First-principles data

* P on Ru's site in amorphous Ru72B28, mean over sites: RPBE on r²SCAN geometries (remark: the same calculation in r2SCAN missed its lab check; a learned potential made the glass; some hops differ from the host atom's; some hops end in hardly any well; only 2 sites gave a value; sites were chosen for an easy hop of the host's atom) activation energy offset from ruthenium self-diffusion by vacancy hopping (migration energy difference minus vacancy binding energy) 0.17 eV